Computed values

## Ge vacancy near the SiO2/strained Si0.75Ge0.25(110) interface (in-plane lattice parameter of Si), 4.6 Å into the Si0.75Ge0.25 from interface 2, at a site bonded to 4 Si
HSE06 results
remark: one site in one model; shallow levels aren't counted; the defect moves or rebonds away from this site
equilibrium charge state with EF = E_VBM of Si0.75Ge0.25: 1 e
favored charge state under n-type-limit conditions, EF = EC of Si0.75Ge0.25: -2 e